DFT results

Formula  Case  Method  Remark  ⁷¹Ga quadrupolar coupling constant C_Q [MHz]  Quadrupolar asymmetry
a-InGaZnO₄ (cooling rate 270 K/ps)  Ga atom (bonded to 4 O at 1.77 to 1.92 Å), defect-free, melt-quenched sample 5  r2SCAN  such values missed their lab check; a learned potential made the glass  28.2  0.55